Calculated properties

Q: What does r2SCAN give for Sc<sub>4</sub>GaSeS<sub>2</sub> in P2/m?
A: The bulk modulus is 88 GPa.